First-principles data

| compound | system | functional | remark | core-level Ga 2p3/2 binding energy (from the vacuum level of the adsorbate-free surface, calibrated to one measured line) [eV] |
|---|---|---|---|---|
| fluorinated β-Ga₂O₃(010) bearing 2.9 terminal and 8.7 bridging F per square nanometre | surface Ga atom (bonded to 3 F and 3 O; 1.5 Å below the adsorbate-free surface's top heavy atom) beside reacted SiMe3Cl (split into C3H9Si (on F) and Cl (on Ga)), coverage 0.73 per nm² | PBEsol ΔSCF on r2SCAN+rVV10 geometries | its lab check passed, but had no case like this; the surface is metastable, as it has a lower form; its calibration, in a metal, may not carry over; other products may be lower | 1124.19 |
| clean GaN(101̄0) surface | surface Ga atom (bonded to 3 N, and to Cl of the adsorbate; 0.1 Å below the adsorbate-free surface's top heavy atom; Ga-N 1.88 to 1.97 Å, Ga-adsorbate Cl 2.52 Å) beside intact adsorbed Si2Cl6, coverage 1.01 per nm² | r2SCAN ΔSCF on r2SCAN+rVV10 geometries | its lab check passed, but had no case like this; partly dissociated, with a bond stretched by over 18%; its calibration, in a metal, may not carry over; at best metastable, as a reacted form is lower | 1122.98 |
| hydroxylated α-Al₂O₃(0001) slab carrying 15.3 bridging OH groups per square nanometer of surface | Ga atom (in Cl3Ga; bonded to 3 Cl, and to O of the surface; one of 2 alike) of reacted Ga2Cl6 (split into 2 × Cl3Ga (on O)), coverage 0.73 per nm² | PBEsol ΔSCF on r2SCAN+rVV10 geometries | its lab check passed, but had no case like this; its calibration, in a metal, may not carry over; other products may be lower | 1122.60 |
| a-InGaZnO₄ with OH coverage of 6.9 nm⁻² | surface Ga atom (bonded to 3 O, and to N of the adsorbate; 1.1 Å below the adsorbate-free surface's top heavy atom) beside intact adsorbed SiH2(NEt2)2, coverage 0.43 per nm² | HSE06 ΔSCF on r2SCAN+rVV10 geometries | its lab check passed, but had no case like this; one small patch, and a learned potential made the glass; the surface is metastable, as it has a lower form; its calibration, in a metal, may not carry over; at best metastable, as a reacted form is lower; a bond of the surface opens | 1122.33 |